formula  theory  remark  electron Schottky barrier [eV]  hole Schottky barrier [eV]
Lu on a Ge(111) substrate  r²SCAN with HSE06 band edges  -  0.25  0.40
Mg₂Cu on a GaN(0001) substrate  r²SCAN with HSE06 band edges  this method failed its lab check  1.04  2.11
PdGa on a Si(110) substrate  r²SCAN with HSE06 band edges  this method failed its lab check  0.62  0.50
monolayer GaSe on CoSi2(111)  r²SCAN+rVV10 with HSE06 band edges  this method failed a lab check: a barrier's change between two contacts, against spectra  1.752  1.236
R-3m PdCoO2(01-12) on Pnma SnSe(100)  r²SCAN+rVV10 with HSE06 band edges  this method failed a lab check: a barrier's change between two metals on one substrate  0.66  0.32
Cu(111)/MgB₉N(0001) contact  r²SCAN+rVV10 with HSE06 band edges  this method failed a lab check: a barrier's change between two metals on one substrate  1.43  0.93
Hf₂Cu on an AlP(001) substrate  r²SCAN with HSE06 band edges  this method failed its lab check  0.25  2.01
I4/mcm Fe2B(001) on R-3m BaSiF6(10-10)  r²SCAN+rVV10 with HSE06 band edges  this method failed a lab check: a barrier's change between two metals on one substrate  3.82  6.49